DFT results

Within DFT (PBE), In5Sn (C2/m) (-0.75% isotropic strain within the (010) plane) is found to have a D(E) averaged from about 0.2 eV below to about 0.2 eV above E_F of 0.489 states/eV per atom, a strain-induced change in total energy of 0.247 meV/atom and a mean in-plane normal stress in the tension-positive convention of -0.192 GPa.

Within r2SCAN meta-GGA, schafarzikite-type CoSb2O4 is found to have a magnetization M of 0.00 μB/atom.